Relaxed structures from a DFT study of these cases:
- C on O's site with added H near the interface of amorphous Al2O3 on amorphous InGa3Zn2O8
- C on O's site near the interface of amorphous Al2O3 on amorphous InGa3Zn2O8

They can include metastable forms and reference structures, such as a clean host or a free molecule. Learned potentials proposed many of the starting structures, and made any amorphous part.

A periodic cell (Al52CGa30HIn10O157Zn20, charge +1), relaxed in r2SCAN:
271
Lattice="11 0 0 0 11 0 0 0 25.3497" pbc="T T T"
Ga 8.393 3.836 0.178
O 7.847 9.371 0.25
O 0.336 9.885 0.259
In 2.571 3.903 0.434
Zn 7.328 0.288 0.572
Zn 3.658 0.653 0.703
O 5.638 7.19 0.741
Ga 9.614 9.091 0.886
Ga 5.596 5.239 1.014
O 8.966 5.41 1.076
Ga 3.501 7.337 1.052
O 5.867 3.194 1.243
O 3.736 5.456 1.177
In 10.985 6.17 1.169
O 1.552 7.691 1.201
O 9.111 2.732 1.496
Zn 0.046 2.866 1.608
O 0.48 0.985 1.692
O 3.089 2.291 1.698
O 3.41 10.032 1.72
Zn 1.548 9.666 1.842
O 9.072 10.481 2.143
O 6.323 0.385 2.23
O 0.836 4.485 2.285
O 9.899 7.756 2.264
Ga 6.089 2.129 2.689
Zn 8.311 6.322 2.682
O 6.062 5.524 2.857
O 3.985 7.76 2.879
Ga 10.411 0.346 3.037
Zn 8.877 3.489 3.181
O 7.355 7.905 3.232
In 7.375 9.957 3.375
Ga 2.919 2.012 3.483
Ga 5.68 7.289 3.508
O 0.499 9.829 3.54
Ga 3.924 9.794 3.47
Ga 10.762 8.11 3.857
O 7.364 2.465 4.002
O 4.723 2.584 3.965
Zn 4.823 4.65 4.01
Ga 1.291 4.852 4.026
O 1.01 6.768 3.989
O 2.983 0.327 4.109
O 8.973 5.111 4.112
O 10.044 1.746 4.186
O 5.53 9.644 4.358
Zn 2.87 7.143 4.536
O 1.764 2.916 4.561
O 3.101 5.189 4.68
O 8.547 10.61 4.996
O 3.094 8.942 5.135
Zn 1.7 10.327 5.097
Ga 8.37 1.434 5.211
O 5.203 7.144 5.356
O 10.065 8.105 5.531
O 6.05 4.364 5.636
Ga 5.569 2.544 5.675
Zn 10.959 2.75 5.666
O 0.522 4.692 5.763
In 8.147 4.714 5.957
Ga 4.84 8.914 6.05
O 6.759 1.305 6.341
Zn 10.824 6.419 6.328
O 9.045 2.732 6.439
In 2.471 4.031 6.504
In 8.849 9.347 6.642
O 0.572 10.434 6.603
O 4.101 2.655 6.818
Zn 5.414 5.914 6.799
O 4.607 10.582 6.989
O 6.823 9.06 7.142
O 9.15 6.026 7.197
O 1.044 2.55 7.429
O 1.26 7.198 7.371
Zn 1.534 0.681 7.647
Ga 0.744 8.885 7.653
Ga 6.364 10.86 7.653
O 3.484 5.337 7.773
O 4.223 8.147 7.87
O 7.389 4.231 8.044
O 8.45 0.087 8.126
In 8.021 2.217 8.324
O 10.012 8.945 8.421
Ga 4.357 1.99 8.498
C 6.435 5.21 8.463
Ga 3.802 9.918 8.598
Zn 2.675 6.984 8.727
O 6.072 1.424 8.832
Zn 9.206 5.14 8.847
O 1.979 9.527 8.836
O 3.079 0.764 8.865
In 6.023 7.932 8.977
Ga 0.319 2.746 9.146
Ga 4.678 4.893 9.159
H 6.897 5.782 9.273
O 9.582 3.283 9.406
O 5.523 9.964 9.518
O 0.113 0.88 9.567
O 4.2 3.254 9.834
Ga 9.469 10.937 9.756
O 1.453 4.006 9.878
Ga 9.441 8.007 9.906
O 4.518 6.532 10.072
O 7.671 7.652 10.113
Zn 1.766 0.004 10.282
O 9.893 6.27 10.284
O 8.191 1.113 10.541
Zn 6.262 0.443 10.628
O 1.797 7.051 10.598
Ga 2.789 3.33 11.003
O 9.812 9.533 10.99
In 0.567 5.474 11.223
O 2.927 9.817 11.256
O 2.243 1.659 11.49
In 9.113 2.632 11.701
Zn 7.841 6.356 11.708
Ga 4.367 6.413 11.906
Ga 2.096 8.338 11.898
O 5.216 1.082 12.108
O 10.889 3.616 12.077
O 8.103 4.484 12.1
O 3.419 4.707 12.095
O 6.051 6.916 12.42
Zn 3.608 0.134 12.495
O 10.209 1.038 12.814
Ga 0.989 1.421 12.861
Ga 9.816 9.156 12.868
O 3.404 7.543 13.009
O 8.485 7.862 12.967
O 0.569 8.371 13.027
O 0.611 5.687 13.318
Ga 6.129 1.893 13.45
O 1.936 10.971 13.518
O 7.976 2.132 13.61
Ga 6.731 8.256 13.563
O 5.942 3.708 13.68
Zn 4.066 4.133 13.791
Al 7.782 4.132 13.815
O 6.546 10.057 13.781
Al 0.127 4.084 13.867
O 1.342 2.77 13.996
Al 0.683 7.104 14.306
O 9.686 10.043 14.473
Ga 9.389 0.953 14.6
O 9.487 4.035 14.58
O 7.473 5.64 14.787
Al 3.724 7.544 14.864
O 4.18 5.736 15.001
O 5.489 1.377 15.148
O 5.756 7.637 15.102
O 3.408 9.335 15.13
Al 2.03 10.47 15.182
O 2.075 6.855 15.3
Al 6.454 10.855 15.327
O 10.324 7.301 15.368
O 3.283 3.449 15.515
Al 5.856 5.815 15.629
Al 8.759 6.514 15.738
Al 1.487 2.53 15.795
O 0.822 4.316 15.796
Al 2.514 5.165 15.845
O 8.041 0.4 15.92
O 10.536 1.929 15.854
O 2.312 0.977 16.038
Al 9.957 9.014 15.983
O 8.266 8.24 16.094
O 0.696 9.662 16.052
Al 4.789 2.723 16.189
Al 9.805 3.575 16.371
O 5.821 4.154 16.484
O 5.764 9.818 16.545
Al 6.612 8.23 16.761
Al 4.104 9.377 16.783
O 9.017 5.197 16.928
O 8.119 2.889 16.958
O 4.085 7.655 17.017
O 6.718 6.389 17.185
Al 7.345 4.444 17.37
Al 8.015 1.23 17.492
O 2.63 5.313 17.59
O 4.364 1.973 17.684
O 2.933 10.226 17.655
O 1.608 2.6 17.751
Al 1.189 9.64 17.785
Al 2.742 1.054 17.918
O 10.256 9.14 18.105
O 10.387 3.491 18.177
Al 2.921 6.979 18.153
O 1.471 7.975 18.248
O 6.597 0.63 18.346
Al 1.281 4.352 18.362
O 9.437 0.846 18.476
Al 10.995 1.833 18.535
O 6.928 8.55 18.486
O 0.969 0.242 18.577
O 0.207 5.744 18.591
Al 9.546 5.071 18.945
Al 7.331 6.848 18.947
Al 10.83 7.449 18.965
O 7.588 4.795 19.09
O 9.078 6.879 19.081
Al 5.205 1.571 19.227
Al 9.55 10.283 19.345
Al 6.461 10.072 19.411
O 4.793 9.366 19.626
O 3.458 0.956 19.685
O 3.551 6.803 19.77
O 6.049 2.915 20.139
O 2.007 4.253 20.059
O 6.05 6.452 20.111
O 0.567 1.925 20.244
O 8.061 10.121 20.227
Al 1.091 0.175 20.473
Al 6.236 4.706 20.535
O 5.784 0.465 20.634
Al 4.996 7.85 20.627
O 2.192 9.751 20.585
O 9.88 4.707 20.665
O 0.267 7.504 20.686
Al 3.87 10.482 20.676
Al 3.048 5.505 20.83
O 10.543 10.348 20.771
Al 1.434 3.037 21.234
O 4.47 4.608 21.406
Al 6.67 1.81 21.482
Al 0.144 5.824 21.536
Al 1.825 8.157 21.525
O 6.346 8.638 21.571
O 8.353 2.345 21.935
O 1.901 6.266 21.923
O 3.691 8.209 21.883
Al 7.723 9.591 21.887
O 7.283 4.874 22.036
Al 8.966 4.201 22.121
O 1.119 0.419 22.276
O 2.797 2.452 22.255
O 0.547 4.008 22.364
O 4.022 10.933 22.488
Al 10.737 10.179 22.586
Al 4.238 3.389 22.671
O 9.206 9.055 22.713
O 7.226 0.116 22.85
O 9.879 6.007 22.78
O 5.72 2.441 22.85
Al 2.597 0.828 23.043
O 0.935 8.836 23.032
O 5.103 6.402 23.432
Al 8.589 1.411 23.452
Al 6.667 5.76 23.451
Al 9.341 7.464 23.53
Al 4.299 7.914 23.485
Al 5.492 10.806 23.502
O 10.065 0.48 23.871
O 9.373 3.686 23.894
Al 0.138 3.957 24.035
O 7.674 7.111 24.037
O 5.482 9.146 24.131
O 4.137 3.459 24.438
O 2.236 0.529 24.704
O 2.997 8.012 24.665
O 7.605 1.953 24.84
Al 5.799 2.625 24.776
O 6.707 4.564 24.823
Al 1.178 8.378 24.771
O 5.286 0.833 24.944
O 0.663 2.587 25.023
O 1.011 5.156 24.97
O 10.367 7.707 24.963
Al 6.658 8.183 25.054
Al 0.511 0.737 25.19

A periodic cell (Al52CGa30HIn10O157Zn20, charge +1), relaxed in r2SCAN:
271
Lattice="11 0 0 0 11 0 0 0 25.3497" pbc="T T T"
Ga 8.4 3.822 0.172
O 7.878 9.361 0.234
O 0.33 9.858 0.262
In 2.571 3.89 0.433
Zn 7.582 0.326 0.681
Zn 3.641 0.647 0.7
O 5.613 7.196 0.713
Ga 9.621 9.05 0.885
Ga 5.604 5.239 0.954
Ga 3.515 7.324 1.029
O 8.987 5.367 1.123
O 5.859 3.186 1.229
O 3.742 5.434 1.218
In 0.006 6.152 1.218
O 1.565 7.675 1.2
O 9.103 2.696 1.488
Zn 0.049 2.832 1.624
O 0.486 0.95 1.689
O 3.065 2.284 1.705
O 3.383 10.046 1.745
Zn 1.528 9.632 1.859
O 9.051 10.497 2.114
O 6.359 0.382 2.206
O 0.836 4.445 2.323
O 9.886 7.745 2.287
Ga 6.102 2.118 2.67
Zn 8.305 6.328 2.695
O 6.077 5.522 2.793
O 3.993 7.764 2.859
Ga 10.413 0.313 3.032
Zn 8.871 3.558 3.128
O 7.323 7.931 3.157
In 7.343 9.96 3.404
Ga 2.902 1.997 3.488
Ga 5.681 7.261 3.465
Ga 3.911 9.83 3.484
O 0.456 9.779 3.561
Zn 4.741 4.584 3.781
O 4.716 2.56 3.93
O 0.976 6.729 3.896
Ga 10.704 8.059 3.921
O 7.383 2.511 3.962
O 2.918 0.322 4.134
O 10.081 1.735 4.149
Ga 1.284 4.84 4.068
O 8.951 5.127 4.141
Zn 2.788 7.17 4.381
O 5.497 9.729 4.401
O 1.792 2.938 4.591
O 3.149 5.233 4.723
O 8.577 10.601 4.977
Ga 8.394 1.441 5.135
O 3.052 8.913 5.111
Zn 1.649 10.311 5.117
O 5.327 7.226 5.33
O 5.955 4.454 5.469
O 10.035 8.015 5.604
Ga 5.575 2.633 5.661
Zn 10.933 2.755 5.668
O 0.542 4.697 5.804
In 8.085 4.654 5.964
Ga 4.761 8.888 6.043
O 6.726 1.282 6.186
O 9.062 2.683 6.386
Zn 4.804 5.776 6.383
Zn 10.742 6.335 6.549
In 2.425 3.939 6.563
O 0.528 10.363 6.629
In 8.953 9.441 6.695
O 4.102 2.624 6.796
O 4.537 10.535 6.99
O 9.125 5.756 7.337
O 6.903 9.163 7.252
O 1.326 7.119 7.388
Ga 6.31 10.917 7.411
O 0.993 2.519 7.45
Zn 1.44 0.634 7.732
O 6.947 3.779 7.709
Ga 0.783 8.804 7.672
O 3.591 5.262 7.781
H 6.818 5.846 7.928
O 4.26 8.105 7.856
O 8.69 0.142 8.121
In 8.095 2.17 8.321
O 10.062 8.809 8.411
Ga 4.405 1.986 8.487
C 6.763 4.933 8.582
Ga 3.784 9.933 8.645
O 6.086 1.255 8.755
Zn 2.734 6.931 8.769
O 1.972 9.562 8.828
O 3.078 0.803 8.866
In 5.991 8.046 9.079
Ga 0.259 2.821 9.16
Ga 4.927 4.935 9.171
Zn 8.666 5.255 9.187
O 9.513 3.312 9.459
O 0.139 0.942 9.633
O 4.307 3.295 9.787
O 1.483 4.027 9.844
O 5.312 9.888 9.755
Ga 9.502 10.993 9.827
Ga 9.45 8.003 9.928
O 7.676 7.578 10.038
O 4.551 6.537 10.061
Zn 1.79 0.078 10.321
O 9.873 6.288 10.383
Zn 6.237 0.401 10.613
O 8.155 1.099 10.563
O 1.825 7.041 10.604
Ga 2.861 3.359 10.931
O 9.801 9.541 10.991
In 0.57 5.466 11.212
O 2.86 9.841 11.289
O 2.3 1.72 11.504
In 9.097 2.646 11.695
Zn 7.824 6.346 11.713
Ga 4.362 6.424 11.906
Ga 2.078 8.341 11.907
O 5.217 1.095 12.101
O 10.902 3.605 12.066
O 8.104 4.483 12.129
O 3.456 4.714 12.071
O 6.044 6.946 12.402
Zn 3.611 0.148 12.505
O 10.216 1.056 12.799
Ga 0.995 1.476 12.836
O 8.467 7.881 12.946
Ga 9.81 9.159 12.872
O 3.396 7.55 13.009
O 0.556 8.369 13.033
O 0.616 5.687 13.313
Ga 6.128 1.893 13.447
O 1.925 0.02 13.518
O 7.977 2.133 13.621
Ga 6.721 8.273 13.56
O 5.939 3.708 13.694
Zn 4.059 4.131 13.784
Al 7.78 4.126 13.835
O 6.54 10.072 13.783
Al 0.121 4.09 13.859
O 1.339 2.792 14.008
Al 0.675 7.1 14.308
O 9.684 10.054 14.469
Ga 9.393 0.964 14.592
O 9.49 4.038 14.585
O 7.471 5.644 14.79
Al 3.714 7.548 14.863
O 4.176 5.74 14.995
O 5.751 7.643 15.096
O 3.391 9.344 15.12
O 5.489 1.384 15.15
Al 2.015 10.488 15.169
O 2.068 6.854 15.302
Al 6.456 10.866 15.331
O 10.314 7.308 15.366
O 3.281 3.454 15.516
Al 5.852 5.819 15.626
Al 8.751 6.522 15.746
Al 1.481 2.533 15.802
O 0.815 4.32 15.821
Al 2.511 5.165 15.848
O 8.047 0.401 15.922
O 10.537 1.93 15.856
O 2.31 0.981 16.045
Al 9.951 9.024 15.98
O 8.259 8.251 16.088
O 0.689 9.673 16.05
Al 4.788 2.73 16.188
Al 9.818 3.584 16.373
O 5.819 4.161 16.489
O 5.756 9.824 16.541
Al 6.604 8.238 16.755
Al 4.093 9.387 16.768
O 9.019 5.203 16.93
O 8.123 2.894 16.953
O 4.079 7.664 17.008
O 6.721 6.398 17.179
Al 7.347 4.446 17.367
Al 8.022 1.236 17.489
O 2.632 5.317 17.593
O 4.364 1.978 17.683
O 2.934 10.228 17.662
O 1.606 2.6 17.76
Al 1.187 9.645 17.781
Al 2.743 1.057 17.921
Al 2.919 6.986 18.149
O 10.252 9.143 18.104
O 10.385 3.492 18.183
O 1.467 7.98 18.242
O 6.6 0.636 18.339
Al 1.279 4.355 18.36
O 9.435 0.849 18.485
Al 10.995 1.835 18.545
O 6.927 8.557 18.479
O 0.967 0.243 18.582
O 0.206 5.746 18.591
Al 9.545 5.073 18.948
Al 7.331 6.855 18.941
Al 10.829 7.452 18.963
O 7.59 4.797 19.087
O 9.078 6.882 19.084
Al 5.206 1.576 19.223
Al 9.545 10.281 19.348
Al 6.462 10.082 19.399
O 4.803 9.368 19.638
O 3.461 0.959 19.685
O 3.547 6.808 19.767
O 6.051 2.92 20.134
O 2.002 4.253 20.061
O 6.046 6.451 20.098
O 8.055 10.11 20.23
O 0.568 1.922 20.254
Al 1.089 0.172 20.477
Al 6.239 4.709 20.526
O 5.79 0.471 20.628
Al 4.998 7.847 20.628
O 2.195 9.751 20.589
O 9.885 4.701 20.665
O 0.272 7.504 20.683
Al 3.873 10.485 20.676
Al 3.047 5.506 20.824
O 10.54 10.343 20.773
Al 1.435 3.037 21.24
O 4.47 4.61 21.399
Al 6.667 1.818 21.477
Al 0.145 5.824 21.533
Al 1.829 8.152 21.524
O 6.35 8.603 21.593
O 8.352 2.338 21.943
O 1.901 6.261 21.923
O 3.692 8.199 21.883
Al 7.716 9.574 21.89
O 7.288 4.875 22.027
Al 8.971 4.199 22.124
O 1.117 0.411 22.282
O 2.799 2.45 22.265
O 0.548 4.005 22.375
O 4.027 10.927 22.484
Al 10.737 10.166 22.586
Al 4.24 3.398 22.672
O 9.206 9.046 22.716
O 5.724 2.45 22.85
O 9.877 6.01 22.771
O 7.219 0.101 22.851
Al 2.601 0.818 23.043
O 0.932 8.823 23.034
Al 8.567 1.368 23.44
Al 6.676 5.763 23.44
O 5.104 6.387 23.437
Al 9.345 7.458 23.537
Al 4.31 7.907 23.48
Al 5.488 10.809 23.523
O 10.056 0.462 23.877
O 9.376 3.705 23.9
Al 0.14 3.95 24.046
O 7.677 7.107 24.048
O 5.479 9.146 24.136
O 4.144 3.489 24.439
O 2.224 0.51 24.701
O 2.999 7.995 24.655
O 7.607 1.927 24.841
Al 5.787 2.594 24.776
O 6.726 4.569 24.818
Al 1.178 8.356 24.769
O 5.22 0.856 24.923
O 0.653 2.572 25.031
O 1.012 5.142 24.996
O 10.375 7.671 24.976
Al 6.663 8.197 25.054
Al 0.507 0.717 25.187

A periodic cell (Al52CGa30HIn10O157Zn20, charge +2, net moment 1 μB), relaxed in r2SCAN:
271
Lattice="11 0 0 0 11 0 0 0 25.3497" pbc="T T T"
Ga 8.404 3.825 0.172
O 7.85 9.376 0.258
O 0.353 9.893 0.274
In 2.575 3.897 0.409
Zn 7.283 0.277 0.521
Zn 3.669 0.666 0.685
O 5.636 7.187 0.743
Ga 9.623 9.102 0.885
Ga 5.607 5.23 0.964
Ga 3.512 7.32 1.024
O 8.986 5.397 1.084
O 5.861 3.19 1.224
O 3.744 5.436 1.205
In 0 6.176 1.167
O 1.571 7.694 1.211
O 9.105 2.735 1.515
Zn 0.042 2.877 1.616
O 0.5 0.998 1.712
O 3.084 2.301 1.69
O 3.411 10.087 1.761
Zn 1.561 9.662 1.855
O 6.344 0.393 2.214
O 9.105 10.47 2.161
O 0.828 4.497 2.312
O 9.91 7.757 2.268
Ga 6.107 2.129 2.666
Zn 8.339 6.346 2.664
O 6.073 5.497 2.817
O 4.004 7.775 2.844
Ga 10.429 0.351 3.051
O 7.348 7.931 3.136
Zn 8.857 3.551 3.164
Ga 5.7 7.265 3.412
In 7.393 9.968 3.356
Ga 2.886 2.005 3.461
Ga 3.959 9.868 3.493
O 0.509 9.819 3.568
Zn 4.756 4.577 3.819
O 4.705 2.568 3.929
Ga 10.732 8.117 3.874
O 7.343 2.519 4.005
O 0.982 6.765 3.985
Ga 1.283 4.868 4.051
O 8.93 5.146 4.143
O 2.965 0.355 4.165
O 10.042 1.754 4.197
Zn 2.81 7.218 4.36
O 5.559 9.751 4.373
O 1.785 2.969 4.561
O 3.16 5.26 4.737
O 8.551 10.623 4.996
O 3.145 8.931 5.123
Zn 1.716 10.288 5.121
Ga 8.344 1.451 5.186
O 5.404 7.22 5.295
O 5.911 4.398 5.622
O 10.04 8.075 5.554
Ga 5.525 2.549 5.653
Zn 10.87 2.796 5.67
O 0.507 4.702 5.785
In 7.987 4.731 5.93
Ga 4.922 8.918 6.024
O 6.725 1.306 6.302
Zn 4.684 5.845 6.312
O 8.978 2.77 6.416
Zn 10.737 6.39 6.376
In 2.397 3.924 6.522
In 8.867 9.379 6.65
O 0.584 10.39 6.629
O 4.063 2.617 6.809
O 4.606 10.557 6.989
O 9.031 5.954 7.218
O 6.844 9.08 7.169
O 0.977 2.53 7.43
O 1.197 7.134 7.443
Ga 6.365 10.88 7.602
Zn 1.507 0.675 7.654
O 3.48 5.324 7.714
Ga 0.742 8.85 7.68
O 4.291 8.074 7.826
O 7.174 4.042 7.989
O 8.494 0.091 8.107
In 8.078 2.174 8.333
O 10.015 8.951 8.447
Ga 4.364 1.974 8.498
Ga 3.825 9.889 8.581
O 3.07 0.743 8.842
O 6.075 1.38 8.819
Zn 2.648 7.072 8.793
O 2.036 9.426 8.849
C 6.599 4.885 8.851
Zn 9.297 5.197 8.888
In 6.023 7.934 9.032
Ga 4.693 4.982 9.092
Ga 0.315 2.751 9.183
O 9.577 3.326 9.393
O 0.134 0.874 9.565
O 5.487 9.925 9.566
O 4.196 3.316 9.749
H 7.16 5.053 9.786
Ga 9.49 10.927 9.759
O 1.47 4.016 9.859
Ga 9.45 8.008 9.936
O 7.7 7.523 10.047
O 4.497 6.554 10.066
Zn 1.803 0.006 10.287
O 9.985 6.301 10.299
O 8.21 1.129 10.509
Zn 6.26 0.432 10.624
O 1.839 7.053 10.653
Ga 2.826 3.338 10.974
O 9.785 9.536 11.007
In 0.62 5.47 11.261
O 2.928 9.824 11.277
O 2.258 1.678 11.471
In 9.117 2.629 11.729
Zn 7.831 6.358 11.748
Ga 4.344 6.426 11.914
Ga 2.097 8.362 11.946
O 5.217 1.103 12.09
O 10.905 3.612 12.073
O 8.116 4.49 12.106
O 3.426 4.709 12.085
O 6.034 6.955 12.385
Zn 3.626 0.137 12.517
O 10.22 1.038 12.811
Ga 1.001 1.438 12.851
O 8.464 7.884 12.95
Ga 9.81 9.163 12.891
O 3.403 7.552 13.034
O 0.559 8.374 13.046
O 0.611 5.689 13.341
Ga 6.126 1.903 13.445
O 1.941 10.986 13.513
O 7.976 2.131 13.601
Ga 6.71 8.277 13.561
O 5.945 3.72 13.665
Zn 4.067 4.137 13.794
Al 7.784 4.137 13.823
O 6.532 10.079 13.77
Al 0.131 4.083 13.884
O 1.351 2.774 13.997
Al 0.677 7.107 14.331
O 9.685 10.052 14.487
Ga 9.396 0.957 14.609
O 9.486 4.023 14.579
O 7.477 5.654 14.776
Al 3.723 7.551 14.889
O 4.181 5.741 15
O 5.485 1.39 15.139
O 5.755 7.645 15.096
O 3.406 9.348 15.129
Al 2.027 10.481 15.18
O 2.074 6.859 15.316
Al 6.452 10.869 15.325
O 10.313 7.309 15.381
O 3.284 3.455 15.515
Al 5.86 5.82 15.625
Al 1.49 2.532 15.8
O 0.821 4.317 15.795
Al 2.515 5.166 15.849
Al 8.746 6.529 15.755
O 8.038 0.412 15.917
O 10.541 1.931 15.855
O 2.317 0.982 16.039
Al 9.956 9.024 16.005
O 8.259 8.258 16.092
O 0.7 9.668 16.052
Al 4.789 2.731 16.191
Al 9.806 3.578 16.376
O 5.827 4.159 16.477
O 5.763 9.829 16.539
Al 6.608 8.243 16.759
Al 4.103 9.393 16.781
O 9.017 5.199 16.925
O 8.121 2.892 16.958
O 4.083 7.666 17.005
O 6.727 6.399 17.175
Al 7.347 4.444 17.371
Al 8.016 1.235 17.493
O 2.634 5.316 17.591
O 4.367 1.98 17.685
O 2.937 10.234 17.665
O 1.609 2.605 17.752
Al 1.194 9.647 17.785
Al 2.744 1.062 17.922
Al 2.922 6.986 18.148
O 10.254 9.147 18.096
O 10.387 3.495 18.179
O 1.472 7.982 18.247
O 6.597 0.637 18.343
Al 1.287 4.356 18.367
O 9.436 0.849 18.478
Al 10.994 1.837 18.539
O 6.925 8.558 18.483
O 0.969 0.247 18.579
O 0.213 5.747 18.593
Al 9.55 5.077 18.945
Al 7.336 6.858 18.943
Al 10.835 7.452 18.964
O 7.59 4.804 19.088
O 9.083 6.886 19.073
Al 5.207 1.579 19.228
Al 9.55 10.285 19.345
Al 6.464 10.084 19.404
O 4.801 9.375 19.632
O 3.462 0.964 19.688
O 3.559 6.811 19.764
O 6.054 2.926 20.135
O 2.015 4.256 20.059
O 6.059 6.464 20.112
O 0.569 1.93 20.246
O 8.06 10.113 20.226
Al 1.09 0.18 20.473
Al 6.243 4.716 20.528
O 5.796 0.475 20.636
Al 5.001 7.857 20.626
O 2.193 9.755 20.586
O 9.884 4.717 20.666
O 0.268 7.511 20.686
Al 3.868 10.487 20.671
Al 3.054 5.514 20.824
O 10.542 10.352 20.772
Al 1.44 3.041 21.233
O 4.479 4.622 21.405
Al 6.68 1.824 21.471
Al 0.149 5.831 21.534
Al 1.827 8.16 21.523
O 6.341 8.638 21.6
O 8.363 2.347 21.934
O 1.905 6.27 21.919
O 3.693 8.206 21.881
Al 7.729 9.586 21.887
O 7.293 4.879 22.031
Al 8.973 4.199 22.118
O 1.12 0.424 22.277
O 2.804 2.456 22.256
O 0.553 4.01 22.365
O 4.024 10.932 22.484
Al 10.742 10.182 22.586
Al 4.246 3.396 22.659
O 9.213 9.057 22.717
O 5.727 2.446 22.843
O 9.895 6.011 22.791
O 7.239 0.111 22.858
Al 2.6 0.831 23.037
O 0.941 8.841 23.036
Al 8.597 1.404 23.447
Al 6.682 5.769 23.44
O 5.113 6.404 23.46
Al 9.354 7.469 23.534
Al 4.31 7.919 23.478
Al 5.5 10.799 23.481
O 10.074 0.481 23.882
O 9.382 3.691 23.894
Al 0.142 3.968 24.033
O 7.686 7.114 24.045
O 5.482 9.151 24.144
O 4.151 3.47 24.43
O 2.243 0.543 24.703
O 3.004 8.013 24.661
O 7.615 1.962 24.833
Al 5.811 2.625 24.755
O 6.722 4.567 24.813
Al 1.186 8.389 24.771
O 5.301 0.83 24.931
O 0.663 2.599 25.036
O 1.025 5.162 24.973
O 10.376 7.717 24.973
Al 6.663 8.184 25.054
Al 0.519 0.745 25.198
